HSE06 defect energies with mass action predicts that 10^20.46 cm⁻³ Ta-doped WS2 from growth at 900 °C and anion share 0.45 has a log10 p (cm^-3) of 20.46, a log₁₀(solubility/cm⁻³) of 20.60 and a solute supersaturation Δμ of -0.0921 eV.
VASP (PBE, half hole) gives the CH2-bridged dimer H3CO–Si(O)(O)–CH2–Si–Cl with +1.5% applied strain an O 1s chemical shift of 0.49 eV and a Si 2p binding energy shift of the left atom of 3.13 eV.
VASP (PBEsol with hybrid band edges) predicts that 10^17.9 cm⁻³ Li-doped CuI from growth at 280 °C and anion share 0.8 has a log10 p (cm^-3) of 19.00, an acceptor ionization energy EA of 0.150 eV and a common logarithm of the compensating charge per cubic centimetre of 17.39.
r²SCAN predicts that Ba5Nb2O10 [C2, No. 5] (species: CO2 H2O) has an exothermicity of the CO2 uptake reaction of 2.69 eV per molecule, a gravimetric CO2 uptake in the first step of 4.3 %, an exothermicity of the H2O uptake reaction of 1.52 eV per molecule and a gravimetric H2O uptake in the first step of 1.7 %.
effective-mass theory with HSE06 parameters and dopant level gives +0.1%-strained Si with [As] = 6 × 10¹⁴ cm⁻³ a binding energy of 34.9 meV and a r.m.s. radius of 3.12 nm.
learned potential, on a structure that it relaxed and DFT didn't predicts that YMn2Si2(001) surface [I4/mmm, No. 139] has a H adsorption energy from a machine-learned potential (geometry optimized with that potential, not DFT) of -0.43 eV, an O adsorption energy from a machine-learned potential (geometry optimized with that potential, not DFT) of -1.89 eV and an E_ads(H) − E_ads(O) from an MLIP (MLIP-relaxed structure, no DFT relaxation) of 1.47 eV.
VASP (PBEsol) gives a crystal of CuInSe2 grown at anion share 0.4, copper share 0.8 and a temperature of 600 °C, with lithium doping of 10^18 per cm³ a log10 p (cm^-3) of 20.20, an acceptor ionization energy EA of 0.0386 eV, a common logarithm of the compensating charge per cubic centimetre of 18.13 and a solute supersaturation Δμ of -0.659 eV.
PBE with harmonic solubility and trapping predicts that ²H at 300 °C in tungsten with 20 parts per million of ruthenium impurity has a common logarithm of the apparent Sieverts' law solubility coefficient in mol/(m³ √Pa) of -9.04.
r2SCAN+rVV10 predicts that Sn2GeTe2Se [P3m1, No. 156] has a net magnetization of 0.0 μB per atom.
Our DFT code (PBE-D4) predicts that Rh2(acetylenedicarboxylate)(acetylenedicarboxylate)(pyrazine) has a magnitude of the CF4 adsorption energy of 21.3 kJ mol⁻¹, a magnitude of the NF3 adsorption energy of 16.9 kJ mol⁻¹, a magnitude of the CHF3 adsorption energy of 29.2 kJ mol⁻¹ and a restricting pore diameter of 5.7 Å.
GGA-PBE predicts that RuB [P63/mmc] has a mass per unit volume of 9.10 g cm⁻³, a formation energy with respect to competing phases of 166 meV/atom, a cohesive energy (E_coh) of 6.66 eV per atom and a total DOS at the Fermi energy of 0.76 per eV per atom.
r²SCAN predicts that SnTe3O8 [Ia-3, No. 206] has a net magnetization of 0.0 μB per atom.
r²SCAN gives K2ZnO2 [Ibam, No. 72] a high-frequency dielectric constant ε∞ (r2SCAN) of 3.07.
HSE gives Cs2CdBr6 [P2/m] a calculated energy band gap of 2.6 eV.
HSE06+D3 gives ZrClF [R-3m, No. 166] a net magnetization of 0.0 μB per atom.
RPBE predicts that BaNiSi [Pnma, No. 62] (compare: structure) has a volume V from the Hammer–Hansen–Nørskov functional (RPBE) of 25.78 Å³/atom and a ΔEf (RPBE) of -0.463 eV per atom.
r²SCAN gives NaAlMo2O8 (sodium aluminum molybdate) [C2/c, No. 15] a calculated minimum direct band gap of 4.34 eV. When NaAlMo2O8 (C2/c) is measured, the optical gap is 4.5 eV (monoclinic, ceramic, diffuse reflectance).
Our DFT code (PBE) gives the Σ11(113) grain boundary in aluminum with segregated boron a GB energy of 0.042 J m-2, an interfacial separation energy of 1.75 J m-2, a segregation energy of the least favorably bound solute of -0.490 eV and a grain boundary excess volume per unit area of 0.290 Å.
r²SCAN gives ReAl12(310) surface [Im-3, No. 204] a work function Φ of 4.3 eV.
GGA-PBEsol gives ZrSn3O8 [P2, No. 3] a volume per atom of 12 Å³/atom.
r²SCAN predicts that LaYO2Br2 [P4mm, No. 99] has a net magnetization of 0.0 μB per atom.
r2SCAN+rVV10 gives LaPd2Ge(101) surface [Pnma, No. 62] a specific surface energy of 1.3 J m-2.
r²SCAN gives CaAgSi [Imm2] a calculated energy band gap of 0.0 eV.
r²SCAN gives LaAuBi [F-43m, No. 216] a net magnetization of 0.0 μB per atom.
VASP (PBE+U) gives Pd(100)|NiO|MgO at +1% strain a work function (WF) of 3.22 eV, an energy of ordering of 36.7 meV, a stress–thickness product σf·tf of -7.63 N/m and an interfacial separation energy of 0.779 J m-2.
HSE gives InAlS2 [C2/c, No. 15] a calculated minimum direct band gap of 1.17 eV.
r²SCAN predicts that Ca2SbBr [Fm-3m] has a mass per unit volume of 4.12 g cm⁻³.
vdW-DF-cx predicts that Cs2Cl [R-3m, No. 166] has a net magnetization of 0.0 μB per atom.
r²SCAN predicts that double perovskite lead scandium antimonate has a mass per unit volume of 8.43 g cm⁻³, a formation energy with respect to competing phases of 34 meV/atom and a cohesive energy (E_coh) of 4.94 eV per atom.
PBEsol barriers and modes in the five-frequency model predicts that solute Sb in host Ag (T = 430 °C, −1.5 GPa applied) (remark: positive pressure is hydrostatic tension) has a solute diffusion coefficient as log₁₀ D (D in cm²/s) of -14.04.
Our DFT code (LDA) gives Sc3Si5 on Si, doped to 3 × 10²⁰ cm⁻³ an electron barrier height of -0.0209 eV, an interfacial separation energy of 2.85 J m-2, a depth at which the Fermi level lies in the slab's own bands of 0.021 eV and a log10 of the p-type contact resistance-area product of -8.54 Ω cm².
optB86b-vdW predicts that Cu2GeI4 [C2/m] has a formation energy of -0.2 eV per atom.